Calculations on a defect pair of a Si substitutional on As and H in an interstitial position (Si(As)–Hᵢ) in cubic BAs (charge 0, Cs symmetry, local vibrational mode: the 2nd highest of 9) with RPBE at r²SCAN's lattice yield a harmonic frequency calculated in the 64-atom host supercell with one k-point of 1149 1/cm.
Calculations on the band of the antisymmetric Si-O stretch of O bonded to two Si (one mode per cell) at the reacting site before the step O-SiMe3* + SiCl4 → O-SiCl3* + SiMe3Cl (earlier: SiMe3(NMe2) binds at O-H and loses NMe2 as HNMe2) on alpha-cristobalite SiO₂ (101) surface carrying 4.9 × 10¹⁴ single silanols/cm² (cell covering 1.6 square nanometres) with HSE06-D3(BJ) (remark: such values missed their lab check in r2SCAN+rVV10) yield a harmonic frequency of 1108 1/cm.
With HSE06 at r²SCAN's lattice, we obtain for N on O's site next to N on O's site in MgO (Fm-3m) (charge +2, D2h symmetry, local vibrational mode: the 2nd highest of 2) (remark: its lab check passed, but had no case like this) a harmonic vibrational frequency of 745 1/cm.
Calculations on the band of the symmetric C-H stretch of CH3 bonded to C (4 modes per cell) at the reacting site after the step Hf(NEtMe)4 → Hf(NEtMe)3* + NEtMe* on clean Ge(100)-p(2×2) with buckled dimers (cell covering 1.3 square nanometres) with r²SCAN+rVV10 (remark: the product may have lower forms) yield an ω_harm (intensity-weighted mean) of 3005 1/cm, an anharmonic wavenumber estimated from a Morse potential of 2875 1/cm and a harmonic frequency with H replaced by D of 2162 1/cm.
With r²SCAN, we obtain for a defect pair of a K substitutional on Sn and H in an interstitial position (K(Sn)–Hᵢ) in α-SnO (charge 0, C1 but nearly Cs symmetry, local vibrational mode: the 3rd highest of 3, a bend or wag of H across its bond to O) (remark: the structure may be metastable in r2SCAN) a harmonic vibrational frequency of 785 1/cm, a harmonic wavenumber with deuterium substituted for the hydrogen atom of the defect of 577 1/cm and a harmonic LVM frequency with one ¹⁶O located 0.98 Å from the defect H replaced by ¹⁸O of 783 1/cm.
With GGA-PBEsol, we obtain for the band of the bend of OH bonded to In and Zn (mixed with the Ga-O stretch of O bonded to Ga and Si; the lower in wavenumber of 2 such; one mode per cell) at the reacting site after the step O-H* + O-SiH2(NEt2)* → (O)2SiH2* + HNEt2 (earlier: SiH2(NEt2)2 binds at O-H and loses NEt2 as HNEt2) on amorphous InGaZnO4 with 6.9 OH per nm² (1.2 nm² cell) (remark: such values missed their lab check in r2SCAN+rVV10; one small patch, and a learned potential made the glass; the product may have lower forms; less sure, as it couples to atoms that were held) a harmonic frequency of 616 1/cm.
With PBEsol at r²SCAN's lattice, we obtain for a defect pair of a Si substitutional on Hf and a W substitutional on Hf (Si(Hf)–W(Hf)) in m-HfO₂ (charge +1, C1 symmetry, local vibrational mode: the 2nd highest of 2, mainly a stretch of O-Si) (remark: its lab check passed, but had no case like this) a harmonic vibrational frequency of 840 1/cm.
Calculations on the band of the O-H stretch of weakly hydrogen-bonded OH bonded to Zr (one mode per cell) at the reacting site after the step O-HfCl3* + H2O → O-HfCl2(OH)* + HCl (earlier: HfCl4 binds at O-H and loses Cl as HCl) on hydroxylated monoclinic ZrO₂(-111) (bridging OH density 4.5 nm⁻²) (cell covering 1.3 square nanometres) with r²SCAN+rVV10 (remark: such values missed their lab check in r2SCAN+rVV10; the product may have lower forms) yield a harmonic frequency of 3756 1/cm and a harmonic frequency with H replaced by D of 2734 1/cm.
With r²SCAN, we obtain for a defect pair of a B substitutional on Ga and a N self-interstitial (B(Ga)–Nᵢ) in GaN (charge +3, Cs symmetry, local vibrational mode: the 12th highest of 13, in a phonon gap) (remark: its lab check passed, but had no case like this) a harmonic vibrational frequency of 362 1/cm, a harmonic LVM frequency (defect nitrogen as ¹⁵N instead of ¹⁴N) of 360 1/cm and a harmonic LVM frequency for ¹⁰B instead of ¹¹B at the defect B site of 363 1/cm.
Calculations on the band of the skeletal bend at B bonded to two F and Mo (the lower in wavenumber of 2 such; one mode per cell) at the reacting site before the step F* + BF2* → BF3 (earlier: BF3 dissociates at its bond to F) on bare molybdenum (110) substrate (cell covering 1.1 square nanometres) with rev-vdW-DF2 (remark: such values missed their lab check in r2SCAN+rVV10) yield a harmonic frequency of 385 1/cm.
Calculations on C on S's site next to Se on S's site in 2H-MoS2 (P63/mmc) (2H polytype, at the measured lattice, charge 0, C3v symmetry, local vibrational mode: the 2nd highest of 3) with GGA-PBEsol yield a harmonic vibrational frequency of 582 1/cm.
Calculations on the band of the umbrella of CH3 bonded to C (mixed with the wag of CH2 bonded to C and N; 7 modes per cell) at the reacting site after the step Si-H* + Hf(NEt2)4 → Si-Hf(NEt2)3* + HNEt2 on Si(100)-(2×1), with one H on each dimer atom (1.2 nm² cell) with rev-vdW-DF2 (remark: the product may have lower forms) yield an ω_harm (intensity-weighted mean) of 1346 1/cm.